Computed values

According to r2SCAN+rVV10, NiV2S6 (C2/m) has a permittivity at 633 nm (ε1) of 11 and a permittivity at 633 nm (ε2) of 12.
At the DFT (r2SCAN) level, Au5GaSb (P4/mmm) shows a permittivity at 633 nm (ε1) of -19 and a permittivity at 633 nm (ε2) of 15.